{"compound": "the reaction SiBr3Cl* → SiBr2Cl* + Br* on Si-terminated TaSi2(10-12)", "method": "rev-vdW-DF2", "remark": "this method missed its lab check", "E_TS − E_IS, with the adsorbed reactant as initial state [eV]": 0.32, "transition-state energy referenced to the vapour-phase reactant [eV]": -0.19}
{"compound": "amorphous-SiO2/β-Ga2O3(010) stack", "system": "O atom (bonded to 4 Ga at 1.87 to 2.16 Å; 5.4 Å into the β-Ga2O3 from the interface) in a stack", "method": "PBEsol ΔSCF on HSE06 geometries", "remark": "atoms' shifts narrowly missed their lab check; one small model of the interface", "O 1s core-level shift relative to the mean binding energy inside the β-Ga2O3 [eV]": 0.13, "initial-state part of the O 1s shift (relative to the mean line inside the β-Ga2O3) [eV]": 0.26, "final-state (screening) part of the O 1s shift (relative to the mean line inside the β-Ga2O3) [eV]": -0.13}
{"compound": "bare W(110)", "system": "tetrakis(dimethylamido)hafnium adsorbed on a full inhibitor layer of trichloro(propyl)silane (bound by Si(nPr)Cl3 → SiC3H7* + 3 Cl*; 1.3 per nm²), less one molecule per cell,, 1.48 nm² cell", "method": "optB88-vdW//r2SCAN+rVV10", "remark": "not checked against measurements; the inhibitors move aside, over an unknown barrier", "molecular ΔE_ads (negative for binding) [eV]": -3.36}
{"compound": "an isolated pair of neutral V and Tc atoms", "system": "lowest electronic state found, relative to the separate atoms", "method": "scalar-relativistic PBE0", "remark": "not checked against measurements", "E_int at R = 0.6 Å [eV]": 933.4, "E_int at R = 0.7 Å [eV]": 522.6, "E_int at R = 0.8 Å [eV]": 289.3, "E_int at R = 0.9 Å [eV]": 163.3, "E_int at R = 1 Å [eV]": 93.18, "E_int at R = 1.1 Å [eV]": 52.41}
{"compound": "Si(111):H (1 H per topmost Si)", "system": "ordered monolayer of the alkene C14H12 (Si-H* + R-CH=CH2 → Si-CH2CH2R*, R = biphenyl-4-yl), surface density 5.21 molecules per nm², 2 in each cell", "method": "rev-vdW-DF2", "remark": "this kind of calculation missed its lab check; such tilts were far too large", "average angle between the molecular tails and the surface normal [degrees]": 5.5}
{"compound": "Al-substituted perovskite SrTiO3 (1 Al_Ti + 1 H_i per 8 f.u.)", "system": "stress-free P1 cell, most stable ordering found, pseudocubic frame with a ≤ b ≤ c, single-domain state at 0 K, strain held fixed", "method": "DFT-LDA", "remark": "the same calculation in r2SCAN+rVV10 missed its lab check; the cell is polar, so this may be a frozen ferroelectric's response; omits the quantum motion that keeps real SrTiO3 non-polar", "effective k value along c over ±1 MV/cm": 131, "polarization change ΔP from 0 to 1 MV/cm along the stiffer of the ±c directions [μC cm⁻²]": 11.46, "stored energy density U for a 1 MV/cm field in the less polarizable sense of the c axis [J/cm³]": 4.75, "induced dipole moment per unit volume at 1 MV/cm along +c or −c, whichever is dielectrically softer [μC cm⁻²]": 11.48, "stored energy density at 1 MV/cm along c (softer field polarity) [J/cm³]": 4.75}
{"compound": "monoclinic (P21/c) HfO2 with N on 1.56% of the anion sites and F on 1.56% of the anion sites", "system": "supercell of Hf32O62NF, σ_ij = 0 for all components", "method": "hybrid DFT (HSE06)", "remark": "not checked against measurements", "theoretical VBM–CBM gap (counting any defect levels) [eV]": 5.4}
{"compound": "[In(C2H7O7P2)(H2O)4]²⁺(aq) ⇌ [In(C2H6O7P2)(H2O)4]⁺(aq) + H⁺(aq)", "system": "ligand, in any protonation state: 1-hydroxyethane-1,1-diphosphonate", "method": "LC-ωPBE-D3(BJ)/SMD//B3LYP-D4 with no outer waters and a literature proton hydration energy", "remark": "the same calculation in ωB97M-V/SMD missed its lab check; the method's mean absolute error on like measurements is 4.1 log units", "acid dissociation exponent at 25 °C": -3.0}
{"compound": "P63mc ZnO containing 1.2×10²¹ cm⁻³ of Ta_Zn substitutional defects (2.78% of Zn sites)", "system": "ordered neutral dopants, r2SCAN lattice parameters of the pristine host, site symmetry 3m, spin-orbit coupling neglected", "method": "LAK on r2SCAN geometries", "remark": "not checked against measurements; its carriers are neither clearly free nor bound", "theoretical average energy of the dopant-induced band in the gap above E_v [eV]": 1.37, "theoretical lowest energy of the dopant-induced band in the gap, referenced to the top of the valence band [eV]": 0.89, "theoretical highest energy of the in-gap dopant band relative to the VB edge [eV]": 1.49, "in-gap impurity band filling [%]": 100, "degree of localisation on Ta of the impurity band in the gap [%]": 3, "weight of the in-gap impurity band on the neighbors of Ta [%]": 2}
{"compound": "wurtzite GaN alloyed with Zn and Nb at 8.33% and 4.17% of the cation sites, respectively", "system": "zero pressure, one Ga42Zn4Nb2N48 SQS, single-domain state", "method": "hybrid DFT (HSE06)", "remark": "not checked against measurements", "piezoelectric constant e33 [C m⁻²]": 0.82, "piezoelectric constant e31 [C m⁻²]": -0.39, "piezoelectric constant e15 [C m⁻²]": -0.26, "e31,f [C m⁻²]": -0.62}
{"compound": "lutetium-doped wurtzite Ga0.75Sc0.25N (16.7% of cation sites)", "system": "fully relaxed, single Ga28Sc12Lu8N48 SQS", "method": "r2SCAN+rVV10", "remark": "not checked against measurements", "unit-cell dimension a [Å]": 3.370, "lattice constant c [Å]": 5.184}
{"compound": "gaseous Zr(NH2)(NMe2)", "system": "name: amido(dimethylamido)zirconium", "method": "PBE0-D3(BJ)//ωB97X-D3(BJ)", "remark": "not checked against measurements; a ground state's spin is unsure", "adiabatic IP [eV]": 5.60, "vertical electron affinity (VEA) [eV]": 0.32, "adiabatic electron affinity [eV]": 0.43}
{"compound": "Ir⁺ + I⁻ ion-pair channel in gas-phase electron–IrI collisions", "method": "PBE0-D3(BJ)//ωB97X-D3(BJ)", "remark": "not checked against measurements; a ground state's spin is unsure", "minimum energy thermochemically required for the reaction at 0 K [eV]": 8.49}
{"compound": "monoclinic HfO2", "system": "pair made of an aluminum dopant on a hafnium site and a nitrogen dopant on an oxygen site, most favourable atomic arrangement for each defect charge", "method": "hybrid DFT (HSE06)", "remark": "not checked against measurements", "E(3+/2+) - E_VBM [eV]": 1.53, "linear pressure coefficient of ε(+3/+2) − E_VBM [meV/GPa]": -19, "pressure coefficient of the depth of the (+3/+2) charge transition level below the conduction band edge [meV/GPa]": 20}
{"compound": "amorphous oxide with a metal composition of In:Ga:Zn = 2:1:1", "system": "O atom (bonded to 3 In and 1 Ga at 1.97 to 2.29 Å), quenched structure 6, no defects", "method": "r2SCAN with semicore states", "remark": "such values missed their lab check; a learned potential made the glass", "oxygen-17 quadrupolar coupling C_Q [MHz]": -1.46}
{"compound": "amorphous In-Ga-Zn oxide (In:Ga:Zn = 1:1:2)", "system": "O atom (bonded to 2 In and 2 Zn; 3.90 Å from the defect) at an O vacancy holding one H (charge +1; as H on metal; the missing O was bonded to 3 In and 1 Zn; nearest metals Zn at 1.9 Å, In at 2.2 Å, In at 2.3 Å, In at 2.7 Å and Zn at 3.6 Å)", "method": "DFT (r2SCAN)", "remark": "not checked against measurements; a learned potential made the glass; includes a lasting rearrangement of the glass; without the cell's charged background, about 0.2 eV higher per unit of positive charge; with the core hole its sign may differ", "ΔE_B(O 1s, initial state) with respect to the pristine-film O average [eV]": -0.22, "O 1s binding energy shift in the initial-state approximation, relative to the same atom without the defect [eV]": -0.21}
{"compound": "conversion of adsorbed MoO(OH)I2 and adsorbed hydrogen into adsorbed MoOI2 and adsorbed H2O on Mo(321)", "method": "harmonic transition-state theory on r2SCAN+rVV10//rev-vdW-DF2", "remark": "the same calculation in rev-vdW-DF2 missed its lab check on barriers; a bond is so stretched that an adsorbate may be little more than its pieces; the path may rise further; the barrier may be far too high, as the path may not begin at the reactant's lowest pose; only an estimate, as no saddle converged", "common logarithm of the rate constant of the forward reaction in s⁻¹ per site, at 200 °C and unit coverages": -8.7, "common logarithm of the rate constant of the forward reaction in s⁻¹ per site, at 300 °C and unit coverages": -4.9, "common logarithm of the rate constant of the forward reaction in s⁻¹ per site, at 400 °C and unit coverages": -2.2, "log10 of the reverse rate constant in s⁻¹ at 300 °C, per site at unit coverages": 5.4}
{"compound": "am-In2O3", "system": "O atom (bonded to 3 In at 2.07 to 2.11 Å), quenched structure 3, no defects", "method": "HSE06 on r2SCAN geometries", "remark": "such values missed their lab check; a learned potential made the glass", "oxygen-17 quadrupolar coupling C_Q [MHz]": 4.54}
{"compound": "amorphous oxide with a metal composition of In:Ga:Zn = 2:1:2", "system": "O atom (neighbours Zn at 2.00 Å (which has 4 O), Zn at 2.02 Å (4 O), In at 2.18 Å (5 O), In at 2.25 Å (6 O); 2.7 Å from the defect) at an O vacancy (charge 0; the missing O was bonded to 2 Ga and 1 Zn; nearest metals Ga at 1.4 Å, Ga at 1.7 Å, Zn at 2.0 Å, Zn at 3.0 Å and In at 3.2 Å)", "method": "LAK with a full core hole on r2SCAN geometries", "remark": "such values missed their lab check; a learned potential made the glass", "ΔE_onset (O K-edge XAS, relative to the same atom without the defect) [eV]": 0.03, "shift in the center of gravity of the O K-edge absorption relative to the same atom without the defect [eV]": -0.12}
{"compound": "gas-phase reaction B(OtBu)3 + HF → BF(OtBu)2 + tBuOH", "method": "PBE0-D3(BJ)", "remark": "not checked against measurements", "ΔrH(298 K) [kJ mol⁻¹]": -20.0, "reaction entropy change at 298 K, 1 bar [J/(mol K)]": 56}
{"compound": "SiCl2I2* -> SiClI2* + Cl* on RhSi(011) with the MnP structure, Si-terminated, in the b < a < c setting", "method": "harmonic transition-state theory on RPBE//rev-vdW-DF2", "remark": "a reactant or product has no intact minimum; further bonds break past the saddle; the reactant is unbound in this method, so this means little", "log10 of the rate constant of the forward reaction in s⁻¹ at 200 °C": 9.0, "log10 of the rate constant of the forward reaction in s⁻¹ at 300 °C": 9.6, "log10 of the rate constant of the forward reaction in s⁻¹ at 400 °C": 10.1}
{"compound": "ZnO", "system": "pair made of a hydrogen interstitial defect and a hydrogen interstitial defect, 0 charge state, C_3v configuration", "method": "HSE06 at r2SCAN's lattice", "length of the defect's H-H bond [Å]": 0.742}
{"compound": "a-In-Ga-O (cation ratio In:Ga = 1:5)", "system": "O atom (bonded to 3 Ga at 1.84 to 1.97 Å), quenched structure 1, no defects", "method": "DFT (r2SCAN)", "remark": "such values missed their lab check; a learned potential made the glass", "oxygen-17 quadrupolar coupling C_Q [MHz]": 4.73, "asymmetry η_Q of the quadrupole coupling tensor": 0.36}
{"compound": "amorphous Si3N4 surface with 4.3 NH2 nm⁻² and 4.3 NH nm⁻²", "system": "tricarbonyl(trimethylenemethane)ruthenium adsorbed on a full inhibitor layer of butylamine (bound by BuNH2 → C4H11N*; 1.7 per nm²), less one molecule per cell,, 1.16 nm² supercell, gas pressure 10 Pa", "method": "transition-state theory on HSE06-D3(BJ)//r2SCAN+rVV10", "remark": "not checked against measurements; one patch of a glass that a learned potential made; the slab has a lower form; with estimated vibrations", "log10 of the equilibrium fractional coverage by the intact molecule at 250 °C, ignoring reactions": -6.6}